First-principles data

Q: What does HSE06 with spin-orbit coupling give for rhombohedral NaLiPb$_{2}$ (R$\bar{3}$m)?
A: The band gap by HSE06 with spin-orbit coupling is 0.00 eV and the topological band gap by HSE06 is 0.00 eV.

Q: What does the Bethe-Salpeter equation (on r2SCAN's bands, from G0W0's gap) give for rhombohedral KBO$_{2}$ (R$\bar{3}$c) (gap: G0W0)?
A: The calculated photon energy of the first bright exciton (counted from G0W0's gap) is 7.00 eV.

Task: estimate the r2SCAN+D4 result for orthorhombic GeIBr (Pmmn).
Answer: holes' least distance to the next band, among the states near their edge 0.00 eV, hole mass in the lightest direction 0.17 mₑ, hole mass in the heaviest direction 1.39 mₑ, holes' distance to the next band at their edge 0.17 eV and mean hole mass within the layers 0.28 mₑ

Q: What does DFT-r2SCAN give for tetragonal LaIr$_{2}$GeSi (I4mm)?
A: The density is 11.40 g/cm³, the energy above competing phases is -3 meV/atom, the cohesive energy is 6.35 eV/atom and the states at Fermi level is 0.31 per eV per atom.

Task: estimate the DFT-PBE result for rhombohedral YbSbN$_{2}$ (R$\bar{3}$m).
Answer: volume 14.7 Å³/atom

Task: estimate the DFT-HSE06 result for monoclinic Li$_{2}$TiO$_{3}$ (C2/m).
Answer: static permittivity 29.9
In the lab, Li2TiO3 (C2/c) shows a static permittivity of 22 (ceramic, microwave frequency).

Q: What does r2SCAN+rVV10 give for SrCu2GeSe4 (Ama2)?
A: The mean electron mass is 0.59 m_e.

Task: estimate the DFT-r2SCAN result for trigonal ZrTaCAs (P$\bar{3}$m1).
Answer: density 9.79 g/cm³, cohesive energy 6.97 eV/atom and states at Fermi level 0.161 per eV per atom